Task: estimate the r²SCAN result for Al2GeN4Zn (space group I-42m).
Answer: Δa/a (%) per 1% ΔV/V 0.34 and axial strain ε_c (%) at a volume strain of 1% 0.33

Q: What does r²SCAN give for Ba2BiIrO6 (space group P-1)?
A: The Δa/a (%) per 1% ΔV/V is 0.37, the percentage b-axis strain at 1% volumetric strain is 0.38 and the axial strain ε_c (%) at a volume strain of 1% is 0.38.

Task: estimate the r2SCAN+rVV10 result for ordered Mg0.5Zn0.5Se (space group I-42d).
Answer: Δa/a (%) per 1% ΔV/V 0.33 and axial strain ε_c (%) at a volume strain of 1% 0.34

Task: estimate the r²SCAN result for SrPdIn2 (space group Cmcm).
Answer: Δa/a (%) per 1% ΔV/V 0.02, percentage b-axis strain at 1% volumetric strain 0.67 and axial strain ε_c (%) at a volume strain of 1% 0.31

Q: What does r²SCAN give for Al2Sn(BO3)2F2 (space group I41/amd)?
A: The Δa/a (%) per 1% ΔV/V is 0.17 and the axial strain ε_c (%) at a volume strain of 1% is 0.66.

Q: What does r2SCAN+rVV10 give for hexagonal BaSe3Ti?
A: The Δa/a (%) per 1% ΔV/V is 0.35 and the axial strain ε_c (%) at a volume strain of 1% is 0.31.

Task: estimate the r²SCAN result for LaYO3 (space group Ibca).
Answer: Δa/a (%) per 1% ΔV/V 0.36, percentage b-axis strain at 1% volumetric strain 0.33 and axial strain ε_c (%) at a volume strain of 1% 0.31

Task: estimate the r²SCAN result for FePZr (space group Pnma).
Answer: Δa/a (%) per 1% ΔV/V 0.28, percentage b-axis strain at 1% volumetric strain 0.26 and axial strain ε_c (%) at a volume strain of 1% 0.45

Task: estimate the r²SCAN result for monoclinic Dy2O3.
Answer: Δa/a (%) per 1% ΔV/V 0.50, percentage b-axis strain at 1% volumetric strain 0.22 and axial strain ε_c (%) at a volume strain of 1% 0.31

Task: estimate the r²SCAN result for monoclinic wolframite-type CuO4W.
Answer: Δa/a (%) per 1% ΔV/V 0.52, percentage b-axis strain at 1% volumetric strain 0.13 and axial strain ε_c (%) at a volume strain of 1% 0.41

Q: What does r2SCAN+U give for O7SrV3 (space group Pmmn)?
A: The Δa/a (%) per 1% ΔV/V is 0.08, the percentage b-axis strain at 1% volumetric strain is -0.03 and the axial strain ε_c (%) at a volume strain of 1% is 0.95.

Task: estimate the r²SCAN result for α-H2NNa (space group Fddd) (remark: In frozen waves, with the same functional and other k-points, the mode nearest to the one at 20 cm⁻¹ lies at 4, so that frequency is doubtful).
Answer: Δa/a (%) per 1% ΔV/V 0.62, percentage b-axis strain at 1% volumetric strain -0.12 and axial strain ε_c (%) at a volume strain of 1% 0.51

Task: estimate the r2SCAN+U result for kröhnkite-type Na2Mn(SO4)2·2H2O.
Answer: Δa/a (%) per 1% ΔV/V 0.27, percentage b-axis strain at 1% volumetric strain 0.42 and axial strain ε_c (%) at a volume strain of 1% 0.28

Task: estimate the r²SCAN result for Al8Fe4Yb (space group I4/mmm).
Answer: Δa/a (%) per 1% ΔV/V 0.34 and axial strain ε_c (%) at a volume strain of 1% 0.33

Task: estimate the r²SCAN result for D022 Al3Nb.
Answer: Δa/a (%) per 1% ΔV/V 0.33 and axial strain ε_c (%) at a volume strain of 1% 0.35

Task: estimate the r²SCAN result for Zr3Rh4 (space group R-3).
Answer: Δa/a (%) per 1% ΔV/V 0.34 and axial strain ε_c (%) at a volume strain of 1% 0.32

Q: What does r²SCAN give for InPt5Si (space group P4/mmm)?
A: The Δa/a (%) per 1% ΔV/V is 0.31 and the axial strain ε_c (%) at a volume strain of 1% is 0.37.

Task: estimate the r²SCAN result for CrB2 (space group P63/mmc).
Answer: Δa/a (%) per 1% ΔV/V 0.34 and axial strain ε_c (%) at a volume strain of 1% 0.32

Task: estimate the r²SCAN result for AsGaPd5 (space group P4/mmm).
Answer: Δa/a (%) per 1% ΔV/V 0.34 and axial strain ε_c (%) at a volume strain of 1% 0.33

Q: What does r²SCAN give for Hf2NTi (space group Immm)?
A: The Δa/a (%) per 1% ΔV/V is 0.32, the percentage b-axis strain at 1% volumetric strain is 0.27 and the axial strain ε_c (%) at a volume strain of 1% is 0.40.

Q: What does r²SCAN give for B2Ba4N4O (space group Cmce)?
A: The Δa/a (%) per 1% ΔV/V is 0.30, the percentage b-axis strain at 1% volumetric strain is 0.35 and the axial strain ε_c (%) at a volume strain of 1% is 0.35.

Task: estimate the r2SCAN+rVV10 result for GeS2 (space group P42/nmc).
Answer: Δa/a (%) per 1% ΔV/V 0.09 and axial strain ε_c (%) at a volume strain of 1% 0.81

Task: estimate the r²SCAN result for AlInO6Zn3 (space group R3m).
Answer: Δa/a (%) per 1% ΔV/V 0.35 and axial strain ε_c (%) at a volume strain of 1% 0.29

Task: estimate the r²SCAN result for D019 Fe3Ge.
Answer: Δa/a (%) per 1% ΔV/V 0.35 and axial strain ε_c (%) at a volume strain of 1% 0.30

Task: estimate the r²SCAN result for BSi2Ti6 (space group P-62m).
Answer: Δa/a (%) per 1% ΔV/V 0.30 and axial strain ε_c (%) at a volume strain of 1% 0.40

Q: What does r²SCAN give for Zr3AlC2 MAX phase (space group P63/mmc)?
A: The Δa/a (%) per 1% ΔV/V is 0.30 and the axial strain ε_c (%) at a volume strain of 1% is 0.40.

Task: estimate the r²SCAN result for MAX-phase CGaTa2.
Answer: Δa/a (%) per 1% ΔV/V 0.35 and axial strain ε_c (%) at a volume strain of 1% 0.31

Q: What does r2SCAN+rVV10 give for In2SnTe (space group I-42d)?
A: The Δa/a (%) per 1% ΔV/V is 0.35 and the axial strain ε_c (%) at a volume strain of 1% is 0.31.

Q: What does r²SCAN give for WMo (space group Cmmm) (remark: In frozen waves, with the same functional and other k-points, the mode nearest to the one at 152 cm⁻¹ lies at 140, so that frequency is doubtful)?
A: The Δa/a (%) per 1% ΔV/V is 0.33, the percentage b-axis strain at 1% volumetric strain is 0.33 and the axial strain ε_c (%) at a volume strain of 1% is 0.34.

Q: What does r2SCAN+rVV10 give for Ba5CrN5 (space group C2/m)?
A: The Δa/a (%) per 1% ΔV/V is 0.27, the percentage b-axis strain at 1% volumetric strain is 0.16 and the axial strain ε_c (%) at a volume strain of 1% is 0.58.

Q: What does r2SCAN+U give for 2H-NiO3Sr?
A: The Δa/a (%) per 1% ΔV/V is 0.37 and the axial strain ε_c (%) at a volume strain of 1% is 0.26.

Task: estimate the r²SCAN result for Sr3In(BO3)3 (space group R-3).
Answer: Δa/a (%) per 1% ΔV/V 0.40 and axial strain ε_c (%) at a volume strain of 1% 0.19